Computed values

We ran HSE06 on r²SCAN geometries on an O atom (bonded to 2 In and 1 Zn; to 1 In, 1 Ga and 1 Zn without the defect; 2.19 Å from the defect) at an O vacancy (charge +2; the missing O was bonded to 2 In and 1 Zn; nearest metals Zn at 2.0 Å, In at 2.0 Å, In at 2.6 Å, Ga at 3.1 Å and Ga at 3.2 Å) in amorphous InGaZnO4 (cooled at 270 K/ps) (remark: such values missed their lab check; a learned potential made the glass) and found that its ¹⁷O NMR quadrupolar coupling parameter C_Q is 5.97 MHz.